Computed values

With r2SCAN-D4//ωB97X-D3(BJ), we obtain for the gas-phase ion-pair formation e⁻ + WF5(OtBu) → WF4(OtBu)⁺ (as loosely held pieces) + F⁻ + e⁻ (remark: not checked against measurements) a minimum energy thermochemically required for the reaction at 0 K of 8.81 eV.
With scalar-relativistic PBE0, we obtain for a pair of neutral H and Se atoms in vacuum (b = 0 trajectory on the lowest electronic state found, as a function of relative translational energy) (remark: not checked against measurements) a minimum internuclear distance at a collision energy of 1 eV of 1.039 Å, a minimum internuclear distance at a collision energy of 3 eV of 0.980 Å, a minimum internuclear distance at a collision energy of 10 eV of 0.854 Å, a minimum internuclear distance at a collision energy of 30 eV of 0.682 Å, a minimum internuclear distance at a collision energy of 100 eV of 0.4623 Å and a minimum internuclear distance at a collision energy of 300 eV of 0.2949 Å.
With r2SCAN+rVV10//rev-vdW-DF2, we obtain for the reaction Nb(N(CH3)2)* + H* → Nb* + HN(CH3)2* on Si-terminated NbSi2(10-12) (remark: the same calculation in rev-vdW-DF2 missed its lab check) an activation barrier with respect to the separately adsorbed reactants of 1.92 eV.
Calculations on N replacing O in amorphous ZrO2 between platinum (111) electrodes (distance to the outermost electrode plane 1.0 Å, interface 1, neighbours: 1 Pt, 3 Zr, sheet density 9.9×10¹³ cm⁻²) with DFT (PBEsol) (remark: one site in one model; the defect moves or rebonds away from this site) yield an electron transfer to the electrode from the defect (QTAIM/Bader), number of electrons of 0.04 and a qB(N), the net Bader charge of -0.85 e.
Calculations on the reaction Mn* + PMe3(g) → Mn(PMe3)* at a top Mn atom (originally bonded to 5 Cl) on (10-14) facet of MnCl2 (1.58 nm² supercell) with HSE06-D3(BJ)//r2SCAN+rVV10 (remark: not checked against measurements) yield a ligand uptake energy (negative = exothermic) of -1.33 eV.
With r2SCAN meta-GGA, we obtain for a Zn atom (bonded to 3 O; to 4 O without the defect; 2.59 Å from the defect) at an O vacancy holding two H (charge +2; as one H on metal and a hydroxyl; the missing O was bonded to 2 Ga and 1 Zn; nearest metals Ga at 1.9 Å, Ga at 1.9 Å, Zn at 2.6 Å, In at 3.6 Å and Ga at 3.8 Å) in underdense amorphous InGaZnO4 of density 5.24 g/cm³ (remark: such values missed their lab check; a learned potential made the glass) a ⁶⁷Zn NMR quadrupolar coupling parameter C_Q of 53.2 MHz and a η (EFG) of 0.28.
Calculations on polar orthorhombic (Pca21) HfO2 with Gd on 6.25% of the cation sites and compensating vacancies on 1.56% of the O sites (0 GPa, Hf30Gd2O63 quasirandom supercell, single configuration) with DFT-LDA (remark: not checked against measurements; 4f levels left out) yield a calculated energy gap (counting any defect levels) of 3.35 eV.
With PBE0-D3(BJ)//ωB97X-D3(BJ), we obtain for the gas-phase dissociative ionization e⁻ + LaHEt2 → LaHEt + C2H5⁺ + 2 e⁻ (remark: not checked against measurements) a minimum energy thermochemically required for the reaction at 0 K of 10.76 eV.
Calculations on the aqueous reaction NH2OH + Si(NH2)3(N(SiH3)2) → Si(NH2)3(ONH2) + SiH3(NHSiH3) (undissociated molecules at 1 mol/L in pure water, no explicit solvent) with DLPNO-CCSD(T)/CBS//B3LYP-D4 plus ωB97M-V/SMD solvation (remark: checked against only a few measurements) yield a Gibbs free energy change for the reaction at 25 °C of -27.6 kJ mol⁻¹.
With HSE06-D3(BJ)//r2SCAN+rVV10, we obtain for the reaction MoF6 → MoF5* + F* (with one of the surface's O pulled off it and onto the Mo in the product's settled form) on amorphous HfO2 surface with 6.7 F atoms per nm² (surface cell area 1.19 nm²) (remark: r2SCAN+rVV10 missed its lab check on barriers; includes a rearrangement of the surface; one patch of a glass that a learned potential made; the slab has a lower form) a surface reaction barrier starting from the adsorbed state of 0.07 eV.
With harmonic transition-state theory on r2SCAN+rVV10//rev-vdW-DF2, we obtain for the surface reaction CCCCHO(ads) + O(ads) → CCCCO(ads) + OH(ads) on Ru(10-11) (remark: the same calculation in rev-vdW-DF2 missed its lab check on barriers) a log10 of the forward rate constant in s⁻¹ at 200 °C, per site at unit coverages of -7.3, a log10 of the forward rate constant in s⁻¹ at 300 °C, per site at unit coverages of -3.6, a log10 of the forward rate constant in s⁻¹ at 400 °C, per site at unit coverages of -0.9 and a log10(k_rev/s⁻¹) at 300 °C, per site at unit coverages of 1.5.
Calculations on ZrNi4P2 (space group P42/mnm) (r²SCAN geometry) with LAK + Boltzmann transport with a constant mean free path (remark: the same calculation in r2SCAN missed its lab check) yield a single-band carrier concentration at 295 K from the absolute value of the mean RH of 9.60 ×10²² cm⁻³ and a Hall mobility per nanometre of carrier mean free path (T = 295 K) of 0.542 cm² V⁻¹ s⁻¹.
With r2SCAN+rVV10, we obtain for wurtzite Al0.67Sc0.33N with La on 16.7% of the cation sites ((0001) film at -2% biaxial strain, one quasi-random Al24Sc16La8N48 cell) (remark: the same calculation in HSE06 missed its lab check) a calculated energy gap (counting any defect levels) of 2.53 eV.
With scalar-relativistic ωB97M-V, we obtain for a pair of neutral Br and W atoms in vacuum (zero of energy at infinitely separated atoms, lowest electronic state obtained) (remark: not checked against measurements; lacks spin-orbit coupling, which matters here) an interaction energy at a separation of 1.1 Å of 133.4 eV, an interaction energy at a separation of 1.2 Å of 86.67 eV, an interaction energy at a separation of 1.3 Å of 55.43 eV, an interaction energy at a separation of 1.4 Å of 35.19 eV, an interaction energy at a separation of 1.5 Å of 21.77 eV and an interaction energy at a separation of 1.6 Å of 12.70 eV.
With rev-vdW-DF2, we obtain for the surface reaction MoOCl4(ads) + B(ads) → MoOCl3(ads) + BCl(ads) on Mo(110) (remark: this method puts whole depositions too far uphill) a reaction energy for separately adsorbed reactants and products of -0.35 eV.
With ωB97M-V/SMD//B3LYP-D4, we obtain for aqueous Ge–N bond cleavage by H2O in Ge(OH)3-NHGe(OH)3 (oxidized Ge nitride surface cluster) (extra explicit H2O: 3, medium: pure water, mechanism: associative) (remark: this method missed its lab check; the change with temperature is unreliable) a ΔG‡ at 80 °C (maximum rise in G from the reactants or any prior minimum) of 73.5 kJ mol⁻¹, a lg(k/s⁻¹) per bond from Eyring theory in pure H2O at 80 °C of 2.0, a ΔG‡ at 160 °C (maximum rise in G from the reactants or any prior minimum) of 89.2 kJ mol⁻¹ and a lg(k/s⁻¹) per bond from Eyring theory in pure H2O at 160 °C of 2.2.
Calculations on Li3Pd (space group Fm-3m) (r²SCAN geometry) with DFT (PBEsol) yield a Sharvin conductance per unit area through the (001) plane of 0.594 ×10¹⁵ S/m², a Sharvin conductance per unit area through the (110) plane of 0.547 ×10¹⁵ S/m² and a Sharvin conductance per unit area through the (111) plane of 0.585 ×10¹⁵ S/m².
With r2SCAN+rVV10, we obtain for the reaction [C5H7O2]* + Ru(chd)(CO)3 → [C5H7O2]Ru(chd)(CO)2* + CO (Ru(chd)(CO)3 = tricarbonyl(1,3-cyclohexadiene)ruthenium) at a full inhibitor layer of acetylacetone (enol) (bound by Hacac → C5H7O2* + ½ H2; 3.4 per nm²) on bare TiN(100) surface (surface cell area 1.78 nm²) (remark: not checked against measurements; a structure isn't fully relaxed; from a constrained structure, not a true saddle) a transition-state level, with the zero of energy at the separated reactants of 5.08 eV.
With ωB97M-V/SMD//B3LYP-D4 with no outer waters, we obtain for the aqueous conversion of [VOCl(OH)(H2O)2] (distorted trigonal bipyramidal, doublet) to [VOCl(OH)(H2O)3] (octahedral, doublet) (reaction balanced with liquid water) (remark: not checked against measurements) a standard-state Gibbs free energy change (25 °C) of 11.7 kJ mol⁻¹.
Calculations on an O atom (bonded to 3 In; 3.99 Å from the defect) at interstitial H (charge -1; as H on metal; nearest metals In at 1.8 Å, In at 2.0 Å, In at 2.8 Å, In at 3.0 Å and In at 3.4 Å) in In-Ga-Zn oxide (amorphous, 3:1:2 metal atomic ratio) with r2SCAN meta-GGA (remark: such values missed their lab check; a learned potential made the glass; usually not the lowest form at this charge; includes a lasting rearrangement of the glass) yield a NQCC C_Q for ¹⁷O of 4.49 MHz and a η (EFG) of 0.21.
Calculations on a free-standing (111) slab, 0.62 nm thick, of nickel disilicide (space group Fm-3m) (6 atomic planes, both sides ending in Si 0.78 Å above the adjacent Ni plane as cut, ordered F overlayer adsorbed on the upper side at 8 atoms nm⁻², current in the [10-1] direction at 300 K) with RPBE on rescaled r2SCAN geometries (remark: not checked against measurements) yield a ballistic electrical conductance per unit width with a rigid -0.2 eV shift of the Fermi level of 7.17 G₀/nm, a ballistic electrical conductance per unit width with a rigid -0.1 eV shift of the Fermi level of 6.84 G₀/nm, a ballistic electrical conductance per unit width with a rigid +0.1 eV shift of the Fermi level of 3.86 G₀/nm and a ballistic electrical conductance per unit width with a rigid +0.2 eV shift of the Fermi level of 3.45 G₀/nm.
With ωB97M-V//ωB97X-D3(BJ), we obtain for gaseous Ru(allyl)I (name: (allyl)iodoruthenium) (remark: not checked against measurements; a ground state's spin is unsure) an adiabatic ionisation energy of 7.83 eV.
With DFT-LDA, we obtain for tetragonal (P42/nmc) HfO2 with Al on 12.5% of the cation sites and compensating vacancies on 3.12% of the O sites (clamped to the polar phase's (001) plane at 0% biaxial strain, in its own lowest orientation, one quasi-random Hf28Al4O62 cell) (remark: not checked against measurements; the tetragonal cell is distorted, and is tetragonal only on average) a one third of the trace of the optical dielectric tensor of 4.86.
Calculations on Se incorporated on the N sublattice in aluminum nitride (defect charge of +1) with DFT (PBEsol) yield an on-site IFC of Se (softest axis) of 17.2 eV/Å², a middle eigenvalue of the on-site force-constant matrix of Se of 18.3 eV/Å² and an on-site spring constant k_max of selenium in the direction of greatest stiffness of 18.3 eV/Å².